Simulation summary

formula  case  method  remark  initial-state O 1s binding-energy shift (relative to its element's mean in the defect-free film) [eV]  initial-state O 1s binding-energy shift (relative to the same atom without the defect) [eV]
InGaZnO₄ (amorphous, low density, 4.75 g/cm³)  O atom (bonded to 1 Ga and 2 Zn; 2.73 Å from the defect) at an O vacancy (charge 0; the missing O was bonded to 2 In and 1 Ga; nearest metals Ga at 1.4 Å, In at 1.7 Å, In at 2.3 Å, Ga at 3.3 Å and Zn at 3.8 Å)  r2SCAN  not checked against measurements; a learned potential made the glass; with the core hole its sign may differ  -0.07  0.10